DFT results

Tris(dimethylamino)silane adsorbed on methylated a-SiO2 slab modeling SiOCH, bearing 2.8 Si-CH3 groups and 1.4 OH groups per nm² (surface cell area 1.45 nm²) was studied in transition-state theory on r2SCAN+rVV10 (remark: not checked against measurements; one patch of a glass that a learned potential made; the slab may have a lower form), where its activation energy of non-dissociative desorption at 250 °C (Arrhenius) equals 0.78 eV, its log10 A (s⁻¹), molecular desorption, 250 °C equals 18.5, its log10(k_des/s⁻¹) for molecular desorption at 150 °C equals 9.2, its log10(k_des/s⁻¹) for molecular desorption at 250 °C equals 11.0, its log10(k_des/s⁻¹) for molecular desorption at 350 °C equals 12.2 and its log10(k_des/s⁻¹) for molecular desorption at 450 °C equals 13.1.